First-principles data

Calculations on Br$_{3}$DyHoN (C2/m, monoclinic) with r2SCAN+rVV10 yield a d$_{NN}$(Ho–N) of 2.21 Å, a d$_{NN}$(Dy–N) of 2.30 Å, a d$_{NN}$(Ho–Br) of 2.86 Å and a d$_{NN}$(Dy–Br) of 2.93 Å.

With DFT (r2SCAN), we obtain for Cu$_{4}$P$_{2}$Rb (R-3m, rhombohedral) a d$_{NN}$(Cu–P) of 2.30 Å and a d$_{NN}$(Rb–P) of 3.48 Å.